Calculated properties

Calculations on the band of the B-Cl stretch of Cl bonded to B and Mo (mixed with the symmetric Mo-B stretch of B bonded to two Cl and three Mo; one mode per cell) at the reacting site after the step BCl3 → BCl2* + Cl* on bare Mo(110) (1.1 nm² cell) with rev-vdW-DF2 (remark: not checked against measurements; the product may have lower forms) yield an integrated IR absorption intensity per cell, polarised along the surface normal of 21 km/mol.
Calculations on the band of the Si-O stretch of OH bonded to Si (mixed with the bend of OH bonded to Si; motion of the slab's own bonds; 5 modes per cell) at the reacting site before the step O-H* + Hf(OEt)4 → O-Hf(OEt)3* + EtOH on alpha-cristobalite SiO$_2$ (101) surface carrying 4.9 × 10¹⁴ single silanols/cm² (cell area 1.6 nm²) with PBEsol (remark: not checked against measurements) yield an integrated IR absorption intensity per cell, polarised along the surface normal of 300 km/mol.